Simulation summary

amorphous InGaZnO4 of low density (5.53 g/cm³), O atom (bonded to 1 In and 2 Ga at 1.88 to 2.24 Å), defect-free, quenched sample 8 by LAK on r2SCAN geometries (remark: such values missed their lab check; a learned potential made the glass) => ¹⁷O QCC (C_Q) 2.99 MHz